Simulation summary

ordered TiTa$_{0.5}$Nb$_{0.5}$O$_4$ in C2/m, #12 by PBE => formation energy -2.84 eV/atom
SrMnSi in P4/nmm, #129 by PBEsol => formation energy -0.31 eV/atom